Calculated properties

Calculations on tetragonal Mg1 P1 Pd5 in P4/mmm with RPBE + Boltzmann transport (remark: the same calculation in r2SCAN missed its lab check) yield an electrical resistivity due to phonon scattering at 373 K, current along a of 18.1 μΩ cm, a phonon-limited electrical resistivity along c at 373 K of 12.7 μΩ cm and a directionally averaged electron-phonon resistivity at 373 K of 15.8 μΩ cm.
With ωB97M-V//PBE0-D3(BJ), we obtain for the gas-phase reaction InEt2(hmds) + NH3 → InEt(NH2)(hmds) + C2H6 (hmds: bis(trimethylsilyl)amido) (remark: not checked against measurements; the barrier from the reactants' complex may be much higher) a one-step activation enthalpy at 298 K relative to the separated reactants of 83.6 kJ/mol, a GTS − ΣG(separated reactants) at 298 K and 1 bar, one step of 133 kJ/mol, a GTS − ΣG(separated reactants) at 500 K and 1 bar, one step of 165 kJ/mol and a GTS − ΣG(separated reactants) at 700 K and 1 bar, one step of 197 kJ/mol.
With transition-state theory on rev-vdW-DF2//r²SCAN+rVV10, we obtain for the reaction [C2H3O2]* + HfCl4 → Cl* + [C2H3O2]HfCl3* at a full inhibitor layer of acetic acid (bound by AcOH → C2H3O2* + ½ H2; 6.8 per nm²), less one molecule per cell, on bare Co(0001) slab (A = 1.47 nm², P = 10 Pa) (remark: not checked against measurements; from a constrained structure, not a true saddle; the product can fall back, so it assumes a further step that takes 1 s; with estimated vibrations) a log10 of the net rate per site in s⁻¹ at 150 °C, for this reaction in the absence of competing ones of -1.8, a log10 of the net rate per site in s⁻¹ at 250 °C, for this reaction in the absence of competing ones of -1.5 and a log10 of the net rate per site in s⁻¹ at 350 °C, for this reaction in the absence of competing ones of -1.2.
With DD-PBE0, we obtain for (O2)_i in amorphous In–Ga–Zn–O (In:Ga:Zn = 5:1:3) (EF = E_CBM, with respect to O2(g), site bordering a void, geometry at charge 0: spin-triplet O2, both O atoms without metal bonds) (remark: a learned potential made the glass; not checked against measurements, and a related check on crystals missed; without dispersion; one site in one model; includes a lasting rearrangement of the glass) a formation energy at charge -2 of -0.11 eV.
Calculations on a Hf atom (bonded to 4 F, and to 3 O of the surface) of intact adsorbed HfF4 on dried a-SiO2 with strained, exposed Si atoms and 1.4 free OH groups per nm² (adsorbed at a surface density of 0.69 × 10¹⁴ per cm²) with PBEsol ΔSCF on r²SCAN+rVV10 geometries (remark: not checked against measurements; one small patch, and a learned potential made the glass; the surface is metastable, as it has a lower form; partly dissociated, with a bond stretched by over 18%; at best metastable, as a reacted form is lower; less sure for a transition metal in a compound) yield a Hf 4f7/2 core-level shift with respect to Hf bound to 4 F atoms in gaseous HfF4 of -1.51 eV.
Calculations on a vacuum-separated HfO2 (110) slab containing 2 cation planes and constructed from the tetragonal structure (space group P42/nmc) (top and bottom surfaces each with 2 H2O added per 26 Å², Miller indices of the 3.6 × 3.6 × 5.2 Å cell) with r²SCAN+rVV10 (remark: not checked against measurements) yield a mean cation–anion bond length in cation layer 1 (numbered from the surface, average of the two faces) of 2.159 Å.
With r²SCAN, we obtain for an O atom (neighbours Ga at 1.83 Å (which has 3 O), Ga at 1.87 Å (4 O), Zn at 2.02 Å (4 O); 3.07 Å from the defect) at an O vacancy (charge +1; the missing O was bonded to 3 Ga; nearest metals Ga at 1.7 Å, Ga at 1.9 Å, Ga at 2.6 Å, Ga at 3.4 Å and Zn at 3.4 Å) in amorphous mixed oxide of indium, gallium and zinc in the atomic proportions 1:2:1 (remark: a learned potential made the glass; this form is never the stable one in HSE06) a s-channel spin population in the atom's projector augmented-wave sphere of 0.004 electrons and a p contribution to the atom's net spin in its projector augmented-wave (PAW) sphere of 0.072 electrons.
Calculations on SiCH3(ads) → CH3(ads) + Si(ads) on Si-terminated NbSi2(10-12) with r²SCAN+rVV10//rev-vdW-DF2 (remark: the same calculation in rev-vdW-DF2 missed its lab check; the surface itself rearranges) yield an ETS − EIS, with the adsorbed reactant as initial state of 1.79 eV.
Calculations on MoO2Cl2 adsorbed on a full inhibitor layer of benzotriazole (bound by benzotriazole + NH2* → C6H4N3* + NH3; 3.4 per nm²), less one molecule per cell, on a-Si3N4 slab terminated by NH2 (4.3 nm⁻²) and NH (4.3 nm⁻²) (1.16 nm² supercell) with r²SCAN+rVV10 (remark: not checked against measurements; one patch of a glass that a learned potential made; the slab has a lower form) yield a molecular adsorption energy (negative if bound) of -1.20 eV.
With r²SCAN+rVV10 with HSE06 band edges, we obtain for a substitutional Sb impurity at the Se site in α-germanium selenide in Pnma (at the chemical-potential limit giving the lowest formation energy, Δμ(Sb) = -0.05 eV, Δμ(Se) = -0.45 eV (elemental references)) (remark: not checked against measurements) a formation energy (charge +1, Fermi level at VBM) of 1.41 eV, a formation energy (charge 0, Fermi level at VBM) of 1.45 eV, a formation energy (charge -1, Fermi level at VBM) of 1.61 eV and a formation energy with the Fermi level at midgap of 0.94 eV.
With r²SCAN, we obtain for an O atom (bonded to 2 In, 1 Ga and 1 Zn at 1.92 to 2.44 Å) in low-density a-InGaZnO4 (ρ = 4.75 g/cm³) (defect-free, melt-quenched sample 5) (remark: such values missed their lab check; a learned potential made the glass) a ¹⁷O C_Q of -2.47 MHz and an EFG asymmetry parameter η of 0.40.
Calculations on HfO2:(Gd,Nb) in the polar Pca2₁ phase, on 6.25% and 6.25% of cation sites respectively (zero external stress, one special quasi-random Hf28Gd2Nb2O64 cell, domain-wall-free switching with interchange of the spacer and polar layers) with r²SCAN+rVV10 (remark: another path to the same state is lower; 4f levels left out) yield a V‡ per cation site of 35.61 Å3 and a theoretical band gap Eg (at the transition state) of 4.0 eV.